First-principles data

compound & functional & remark & result \\
\hline
Ge43Sb25Se32 glass & r²SCAN with HSE06's shift & a learned potential made the glass; this method failed a lab check: Tauc gap, between like materials & theoretical Tauc gap energy ET 0.530 eV \\
58Al2O3·42Sc2O3 glass & r²SCAN with HSE06's shift & a learned potential made the glass & theoretical Tauc gap energy ET 5.773 eV; refractive index at 633 nm 1.868 \\
Ge44S56 glass & r²SCAN with HSE06's shift & a learned potential made the glass; this method failed a lab check: Tauc gap, between like materials & theoretical Tauc gap energy ET 1.388 eV \\
amorphous Nb61Ge25Ga14 oxide & r²SCAN with HSE06's shift & a learned potential made the glass & theoretical Tauc gap energy ET 4.296 eV; refractive index at 633 nm 1.988 \\
Al0.77Si0.12B0.11O0.897N0.442 glass & r²SCAN with HSE06's shift & a learned potential made the glass & theoretical Tauc gap energy ET 4.724 eV; refractive index at 633 nm 1.794 \\
Ge25As27Te48 glass & r²SCAN with HSE06's shift & a learned potential made the glass; this method failed a lab check: Tauc gap, between like materials & theoretical Tauc gap energy ET 0.629 eV \\
57.8HfO2·26.6SiO2·8.1Lu2O3·7.5Al2O3 glass & r²SCAN with HSE06's shift & a learned potential made the glass & theoretical Tauc gap energy ET 5.815 eV; refractive index at 633 nm 1.875 \\
Ge28Si24As8Se40 glass & r²SCAN with HSE06's shift & a learned potential made the glass; this method failed a lab check: Tauc gap, between like materials & theoretical Tauc gap energy ET 1.111 eV \\
89.5ZrO2·10.5Ta2O5 glass & r²SCAN with HSE06's shift & a learned potential made the glass & theoretical Tauc gap energy ET 4.906 eV; refractive index at 633 nm 2.199 \\
amorphous Al48Si24B19Zr9 oxide & r²SCAN with HSE06's shift & a learned potential made the glass & theoretical Tauc gap energy ET 5.621 eV; refractive index at 633 nm 1.643 \\
62TiO2·38PbO glass & r²SCAN with HSE06's shift & a learned potential made the glass & theoretical Tauc gap energy ET 3.591 eV; refractive index at 633 nm 2.373 \\
Si0.78B0.22O1.569N0.214 glass & r²SCAN with HSE06's shift & a learned potential made the glass & theoretical Tauc gap energy ET 6.666 eV; refractive index at 633 nm 1.506 \\
Ge28Si38Te34 glass & r²SCAN with HSE06's shift & a learned potential made the glass; this method failed a lab check: Tauc gap, between like materials & theoretical Tauc gap energy ET 0.673 eV \\
32.5B2O3·35.8SrO·31.8SiO2 glass & r²SCAN with HSE06's shift & a learned potential made the glass & theoretical Tauc gap energy ET 6.722 eV; refractive index at 633 nm 1.576 \\
amorphous Hf87Al13 oxide & r²SCAN with HSE06's shift & a learned potential made the glass & theoretical Tauc gap energy ET 5.549 eV; refractive index at 633 nm 2.044 \\
Si0.72Al0.19B0.09O0.491N0.912 glass & r²SCAN with HSE06's shift & a learned potential made the glass & theoretical Tauc gap energy ET 4.904 eV; refractive index at 633 nm 1.862 \\